Calculated properties

1. Al1 Bi1 Cd1 Te1 (space group R3m), free holes: HSE06 + SOC Seebeck coefficient α for a doping density of 1e+18/cm³ at room temperature 225 μV/K, Seebeck coefficient α for a doping density of 1e+19/cm³ at room temperature 99 μV/K, Seebeck coefficient α for a doping density of 1e+20/cm³ at room temperature 54 μV/K
2. LaNb7O12 (space group P21/c), holes: r²SCAN + SOC (remark: The undoped crystal's own electrons and holes change the coefficient by 10 μV/K or more up to 10¹⁹ per cm³ at 600 K and up to 10²⁰ at 900 K, and the second set's often at heavier doping and lower temperature too. Those values hang on the gap, and on giving electrons and holes the same relaxation time. r2SCAN usually makes a gap too narrow. In the DFT code and without spin-orbit coupling, HSE06 gives these bands a gap of 1.21 eV) Seebeck coefficient α for a doping density of 1e+18/cm³ at room temperature 589 μV/K, Seebeck coefficient α for a doping density of 1e+19/cm³ at room temperature 392 μV/K, Seebeck coefficient α for a doping density of 1e+20/cm³ at room temperature 206 μV/K, Seebeck coefficient α for a doping density of 1e+21/cm³ at room temperature 35 μV/K
3. Ba2 Li1 N4 Re1 (space group P21/m), free holes: r²SCAN + SOC Seebeck coefficient α for a doping density of 1e+18/cm³ at room temperature 723 μV/K, Seebeck coefficient α for a doping density of 1e+19/cm³ at room temperature 525 μV/K, Seebeck coefficient α for a doping density of 1e+20/cm³ at room temperature 327 μV/K, Seebeck coefficient α for a doping density of 1e+21/cm³ at room temperature 134 μV/K
4. SiSeS (space group P21/c), electrons: r²SCAN + SOC Seebeck coefficient α for a doping density of 1e+18/cm³ at room temperature -635 μV/K, Seebeck coefficient α for a doping density of 1e+19/cm³ at room temperature -437 μV/K, Seebeck coefficient α for a doping density of 1e+20/cm³ at room temperature -242 μV/K, Seebeck coefficient α for a doping density of 1e+21/cm³ at room temperature -76 μV/K
5. MoP2O8 (space group P21212), electrons: HSE06 + SOC (remark: The electrons are so heavy that they may hop rather than move in bands, which the calculation assumes) Seebeck coefficient α for a doping density of 1e+18/cm³ at room temperature -742 μV/K, Seebeck coefficient α for a doping density of 1e+19/cm³ at room temperature -544 μV/K, Seebeck coefficient α for a doping density of 1e+20/cm³ at room temperature -347 μV/K, Seebeck coefficient α for a doping density of 1e+21/cm³ at room temperature -159 μV/K
6. Ag1 Ba1 S3 Sc1 (space group P21/m), electrons in the conduction band: HSE06 + SOC Seebeck coefficient α for a doping density of 1e+18/cm³ at room temperature -447 μV/K, Seebeck coefficient α for a doping density of 1e+19/cm³ at room temperature -254 μV/K, Seebeck coefficient α for a doping density of 1e+20/cm³ at room temperature -95 μV/K
7. Ba5 Bi2 O2 (space group P4/mmm), free holes: r²SCAN + SOC (remark: The undoped crystal's own electrons and holes change the coefficient by 10 μV/K or more up to 10¹⁸ per cm³ at 300 K, up to 10¹⁹ at 600 K and up to 10¹⁹ at 900 K, and the second set's often at heavier doping and lower temperature too. Those values hang on the gap, and on giving electrons and holes the same relaxation time. r2SCAN usually makes a gap too narrow. HSE06 gives these bands a gap of 0.16 eV) Seebeck coefficient α for a doping density of 1e+18/cm³ at room temperature 82 μV/K, Seebeck coefficient α for a doping density of 1e+19/cm³ at room temperature 105 μV/K, Seebeck coefficient α for a doping density of 1e+20/cm³ at room temperature 51 μV/K
8. Cd3ZnO4 (space group Pmn21), holes: r²SCAN + SOC (remark: The undoped crystal's own electrons and holes change the coefficient by 10 μV/K or more up to 10¹⁸ per cm³ at 300 K, up to 10¹⁹ at 600 K and up to 10²⁰ at 900 K, and the second set's often at heavier doping and lower temperature too. Those values, of which some even have their sign reversed, hang on the gap, and on giving electrons and holes the same relaxation time. r2SCAN usually makes a gap too narrow. HSE06 gives these bands a gap of 1.29 eV) Seebeck coefficient α for a doping density of 1e+18/cm³ at room temperature 561 μV/K, Seebeck coefficient α for a doping density of 1e+19/cm³ at room temperature 416 μV/K, Seebeck coefficient α for a doping density of 1e+20/cm³ at room temperature 234 μV/K, Seebeck coefficient α for a doping density of 1e+21/cm³ at room temperature 92 μV/K
9. Li2 O3 Pt1 (space group C2/m), free holes: HSE06 + SOC Seebeck coefficient α for a doping density of 1e+18/cm³ at room temperature 793 μV/K, Seebeck coefficient α for a doping density of 1e+19/cm³ at room temperature 595 μV/K, Seebeck coefficient α for a doping density of 1e+20/cm³ at room temperature 397 μV/K, Seebeck coefficient α for a doping density of 1e+21/cm³ at room temperature 202 μV/K
10. Ba3Ga3TaSi2O14 (space group P321), holes: HSE06 + SOC Seebeck coefficient α for a doping density of 1e+18/cm³ at room temperature 697 μV/K, Seebeck coefficient α for a doping density of 1e+19/cm³ at room temperature 498 μV/K, Seebeck coefficient α for a doping density of 1e+20/cm³ at room temperature 301 μV/K, Seebeck coefficient α for a doping density of 1e+21/cm³ at room temperature 110 μV/K
11. Mg1 Se2 Zn1 (space group Pmn21), free holes: r²SCAN + SOC Seebeck coefficient α for a doping density of 1e+18/cm³ at room temperature 535 μV/K, Seebeck coefficient α for a doping density of 1e+19/cm³ at room temperature 341 μV/K, Seebeck coefficient α for a doping density of 1e+20/cm³ at room temperature 164 μV/K, Seebeck coefficient α for a doping density of 1e+21/cm³ at room temperature 49 μV/K
12. tetragonal LaBiOS2, electrons in the conduction band: r²SCAN + SOC (remark: The undoped crystal's own electrons and holes change the coefficient by 10 μV/K or more up to 10¹⁸ per cm³ at 600 K and up to 10¹⁹ at 900 K, and the second set's often at heavier doping and lower temperature too. Those values hang on the gap, and on giving electrons and holes the same relaxation time. r2SCAN usually makes a gap too narrow. HSE06 gives these bands a gap of 0.68 eV) Seebeck coefficient α for a doping density of 1e+18/cm³ at room temperature -468 μV/K, Seebeck coefficient α for a doping density of 1e+19/cm³ at room temperature -270 μV/K, Seebeck coefficient α for a doping density of 1e+20/cm³ at room temperature -88 μV/K, Seebeck coefficient α for a doping density of 1e+21/cm³ at room temperature -19 μV/K
13. ZnSiAsP (space group I212121), electrons: HSE06 + SOC Seebeck coefficient α for a doping density of 1e+18/cm³ at room temperature -448 μV/K, Seebeck coefficient α for a doping density of 1e+19/cm³ at room temperature -256 μV/K, Seebeck coefficient α for a doping density of 1e+20/cm³ at room temperature -104 μV/K, Seebeck coefficient α for a doping density of 1e+21/cm³ at room temperature -31 μV/K
14. Ag2 Bi1 Sc1 Se4 (space group P2/m), electrons in the conduction band: r²SCAN + SOC (remark: The undoped crystal's own electrons and holes change the coefficient by 10 μV/K or more up to 10¹⁸ per cm³ at 600 K and up to 10¹⁹ at 900 K, and the second set's often at heavier doping and lower temperature too. Those values hang on the gap, and on giving electrons and holes the same relaxation time. r2SCAN usually makes a gap too narrow. HSE06 gives these bands a gap of 0.70 eV) Seebeck coefficient α for a doping density of 1e+18/cm³ at room temperature -410 μV/K, Seebeck coefficient α for a doping density of 1e+19/cm³ at room temperature -241 μV/K, Seebeck coefficient α for a doping density of 1e+20/cm³ at room temperature -138 μV/K, Seebeck coefficient α for a doping density of 1e+21/cm³ at room temperature -43 μV/K
15. B4 Bi2 O10 Sr1 (space group P-1), free holes: HSE06 + SOC Seebeck coefficient α for a doping density of 1e+18/cm³ at room temperature 702 μV/K, Seebeck coefficient α for a doping density of 1e+19/cm³ at room temperature 504 μV/K, Seebeck coefficient α for a doping density of 1e+20/cm³ at room temperature 306 μV/K, Seebeck coefficient α for a doping density of 1e+21/cm³ at room temperature 106 μV/K
16. La1 Nb1 O6 Sr2 (space group P21/c), free holes: HSE06 + SOC (remark: The holes are so heavy that they may hop rather than move in bands, which the calculation assumes) Seebeck coefficient α for a doping density of 1e+18/cm³ at room temperature 774 μV/K, Seebeck coefficient α for a doping density of 1e+19/cm³ at room temperature 575 μV/K, Seebeck coefficient α for a doping density of 1e+20/cm³ at room temperature 377 μV/K, Seebeck coefficient α for a doping density of 1e+21/cm³ at room temperature 181 μV/K
17. O8 S2 Zr1 (space group Pnma), free holes: r²SCAN + SOC (remark: The holes are so heavy that they may hop rather than move in bands, which the calculation assumes) Seebeck coefficient α for a doping density of 1e+18/cm³ at room temperature 762 μV/K, Seebeck coefficient α for a doping density of 1e+19/cm³ at room temperature 564 μV/K, Seebeck coefficient α for a doping density of 1e+20/cm³ at room temperature 367 μV/K, Seebeck coefficient α for a doping density of 1e+21/cm³ at room temperature 179 μV/K
18. Cu2 Mo1 O4 (space group Fd-3m), free holes: r²SCAN + SOC (remark: The undoped crystal's own electrons and holes change the coefficient by 10 μV/K or more up to 10¹⁸ per cm³ at 600 K and up to 10²⁰ at 900 K, and the second set's often at heavier doping and lower temperature too. Those values, of which some even have their sign reversed, hang on the gap, and on giving electrons and holes the same relaxation time. r2SCAN usually makes a gap too narrow. HSE06 gives these bands a gap of 1.94 eV) Seebeck coefficient α for a doping density of 1e+18/cm³ at room temperature 773 μV/K, Seebeck coefficient α for a doping density of 1e+19/cm³ at room temperature 575 μV/K, Seebeck coefficient α for a doping density of 1e+20/cm³ at room temperature 381 μV/K, Seebeck coefficient α for a doping density of 1e+21/cm³ at room temperature 203 μV/K
19. Ba2 H7 O7 Tl1 (space group C2/c), free holes: HSE06 + SOC (remark: The holes are so heavy that they may hop rather than move in bands, which the calculation assumes) Seebeck coefficient α for a doping density of 1e+18/cm³ at room temperature 703 μV/K, Seebeck coefficient α for a doping density of 1e+19/cm³ at room temperature 504 μV/K, Seebeck coefficient α for a doping density of 1e+20/cm³ at room temperature 307 μV/K, Seebeck coefficient α for a doping density of 1e+21/cm³ at room temperature 117 μV/K
20. Ba3 O7 Sn2 (space group Cmmm), electrons in the conduction band: HSE06 + SOC Seebeck coefficient α for a doping density of 1e+18/cm³ at room temperature -351 μV/K, Seebeck coefficient α for a doping density of 1e+19/cm³ at room temperature -166 μV/K, Seebeck coefficient α for a doping density of 1e+20/cm³ at room temperature -47 μV/K
21. Pb3Mg3(TeO6)(PO4)2 (space group P321), holes: HSE06 + SOC Seebeck coefficient α for a doping density of 1e+18/cm³ at room temperature 619 μV/K, Seebeck coefficient α for a doping density of 1e+19/cm³ at room temperature 422 μV/K, Seebeck coefficient α for a doping density of 1e+20/cm³ at room temperature 236 μV/K, Seebeck coefficient α for a doping density of 1e+21/cm³ at room temperature 91 μV/K
22. Bi1 H1 O6 Se2 (space group Cmc21), electrons in the conduction band: HSE06 + SOC Seebeck coefficient α for a doping density of 1e+18/cm³ at room temperature -537 μV/K, Seebeck coefficient α for a doping density of 1e+19/cm³ at room temperature -340 μV/K, Seebeck coefficient α for a doping density of 1e+20/cm³ at room temperature -158 μV/K, Seebeck coefficient α for a doping density of 1e+21/cm³ at room temperature -43 μV/K
23. Fe1 P1 Te1 (space group P21/c), electrons in the conduction band: r²SCAN + SOC (remark: The undoped crystal's own electrons and holes change the coefficient by 10 μV/K or more up to 10¹⁹ per cm³ at 900 K, and the second set's often at heavier doping and lower temperature too. Those values hang on the gap, and on giving electrons and holes the same relaxation time. r2SCAN usually makes a gap too narrow) Seebeck coefficient α for a doping density of 1e+18/cm³ at room temperature -718 μV/K, Seebeck coefficient α for a doping density of 1e+19/cm³ at room temperature -521 μV/K, Seebeck coefficient α for a doping density of 1e+20/cm³ at room temperature -334 μV/K, Seebeck coefficient α for a doping density of 1e+21/cm³ at room temperature -173 μV/K
24. Ge1 O8 Sr6 (space group Fm-3m), electrons in the conduction band: HSE06 + SOC Seebeck coefficient α for a doping density of 1e+18/cm³ at room temperature -378 μV/K, Seebeck coefficient α for a doping density of 1e+19/cm³ at room temperature -190 μV/K, Seebeck coefficient α for a doping density of 1e+20/cm³ at room temperature -57 μV/K
25. PbFCl-type SmOCl, electrons in the conduction band: r²SCAN + SOC Seebeck coefficient α for a doping density of 1e+18/cm³ at room temperature -410 μV/K, Seebeck coefficient α for a doping density of 1e+19/cm³ at room temperature -219 μV/K, Seebeck coefficient α for a doping density of 1e+20/cm³ at room temperature -71 μV/K, Seebeck coefficient α for a doping density of 1e+21/cm³ at room temperature -57 μV/K
26. Ba1 Cd2 Ge2 Li2 (space group R-3m), free holes: r²SCAN + SOC (remark: The undoped crystal's own electrons and holes change the coefficient by 10 μV/K or more up to 10²¹ per cm³ at 300 K, up to 10²¹ at 600 K and up to 10²¹ at 900 K, and the second set's often at heavier doping and lower temperature too. Those values, of which some even have their sign reversed, hang on the overlap, and on giving electrons and holes the same relaxation time. r2SCAN can close a real gap. HSE06 gives these bands no gap) Seebeck coefficient α for a doping density of 1e+18/cm³ at room temperature -9 μV/K, Seebeck coefficient α for a doping density of 1e+19/cm³ at room temperature -9 μV/K, Seebeck coefficient α for a doping density of 1e+20/cm³ at room temperature -9 μV/K, Seebeck coefficient α for a doping density of 1e+21/cm³ at room temperature -8 μV/K
27. Ge2 K2 O7 Pb2 (space group P-3), free holes: HSE06 + SOC Seebeck coefficient α for a doping density of 1e+18/cm³ at room temperature 682 μV/K, Seebeck coefficient α for a doping density of 1e+19/cm³ at room temperature 484 μV/K, Seebeck coefficient α for a doping density of 1e+20/cm³ at room temperature 286 μV/K, Seebeck coefficient α for a doping density of 1e+21/cm³ at room temperature 100 μV/K
28. Ba(SCN)Cl (space group P21/m), electrons: HSE06 + SOC Seebeck coefficient α for a doping density of 1e+18/cm³ at room temperature -602 μV/K, Seebeck coefficient α for a doping density of 1e+19/cm³ at room temperature -404 μV/K, Seebeck coefficient α for a doping density of 1e+20/cm³ at room temperature -217 μV/K, Seebeck coefficient α for a doping density of 1e+21/cm³ at room temperature -74 μV/K
29. YWB4 (space group Pbam), holes: HSE06 + SOC Seebeck coefficient α for a doping density of 1e+18/cm³ at room temperature 529 μV/K, Seebeck coefficient α for a doping density of 1e+19/cm³ at room temperature 333 μV/K, Seebeck coefficient α for a doping density of 1e+20/cm³ at room temperature 148 μV/K, Seebeck coefficient α for a doping density of 1e+21/cm³ at room temperature 30 μV/K
30. O4 Pt1 Zn2 (space group P4322), free holes: HSE06 + SOC Seebeck coefficient α for a doping density of 1e+18/cm³ at room temperature 665 μV/K, Seebeck coefficient α for a doping density of 1e+19/cm³ at room temperature 467 μV/K, Seebeck coefficient α for a doping density of 1e+20/cm³ at room temperature 274 μV/K, Seebeck coefficient α for a doping density of 1e+21/cm³ at room temperature 114 μV/K
31. As1 Ba1 F1 (space group Cmcm), electrons in the conduction band: r²SCAN + SOC (remark: The undoped crystal's own electrons and holes change the coefficient by 10 μV/K or more up to 10²¹ per cm³ at 300 K, up to 10²¹ at 600 K and up to 10²¹ at 900 K, and the second set's often at heavier doping and lower temperature too. Those values, of which some even have their sign reversed, hang on the overlap, and on giving electrons and holes the same relaxation time. r2SCAN can close a real gap. HSE06 gives these bands no gap) Seebeck coefficient α for a doping density of 1e+18/cm³ at room temperature -2 μV/K, Seebeck coefficient α for a doping density of 1e+19/cm³ at room temperature -2 μV/K, Seebeck coefficient α for a doping density of 1e+20/cm³ at room temperature -5 μV/K, Seebeck coefficient α for a doping density of 1e+21/cm³ at room temperature -2 μV/K
32. S2 Zr1 (space group R-3m), electrons in the conduction band: r²SCAN + SOC (remark: The undoped crystal's own electrons and holes change the coefficient by 10 μV/K or more up to 10¹⁸ per cm³ at 900 K, and the second set's often at heavier doping and lower temperature too. Those values hang on the gap, and on giving electrons and holes the same relaxation time. r2SCAN usually makes a gap too narrow. HSE06 gives these bands a gap of 1.62 eV) Seebeck coefficient α for a doping density of 1e+18/cm³ at room temperature -567 μV/K, Seebeck coefficient α for a doping density of 1e+19/cm³ at room temperature -370 μV/K, Seebeck coefficient α for a doping density of 1e+20/cm³ at room temperature -184 μV/K, Seebeck coefficient α for a doping density of 1e+21/cm³ at room temperature -53 μV/K